DFT results

According to GGA-PBEsol, perovskite CaTiO3:Na,F (1 Na_Ca + 1 F_O per 8 f.u.) (lowest arrangement found, stress-free, space group Pm) (remark: not checked against measurements) has a lowest zone-center optical phonon (40-atom cell, no LO-TO splitting) of 49 cm-1 and a highest zone-center optical phonon (40-atom cell, no LO-TO splitting) of 808 cm-1.
At the GGA-PBEsol level, perovskite BaTiO3:Sc,F (1 Sc_Ti + 1 F_O per 8 f.u.) (lowest arrangement found, stress-free, space group Cm) (remark: not checked against measurements) shows a lowest zone-center optical phonon (40-atom cell, no LO-TO splitting) of 93 cm-1 and a highest zone-center optical phonon (40-atom cell, no LO-TO splitting) of 783 cm-1.
At the GGA-PBEsol level, rock-salt MgO with 2 Al in place of Mg and 2 Li in place of Mg in a 16 f.u. cell (lowest arrangement found, stress-free, space group P4/mmm) (remark: not checked against measurements) shows a lowest zone-center optical phonon (32-atom cell, no LO-TO splitting) of 186 cm-1 and a highest zone-center optical phonon (32-atom cell, no LO-TO splitting) of 623 cm-1.
According to GGA-PBEsol, a (001) superlattice of perovskite SrTiO3 and SrZrO3 (3 and 1 cation planes in turn, stress-free, space group Pc) (remark: not checked against measurements) has a lowest zone-center optical phonon (80-atom cell, no LO-TO splitting) of 29 cm-1 and a highest zone-center optical phonon (80-atom cell, no LO-TO splitting) of 819 cm-1.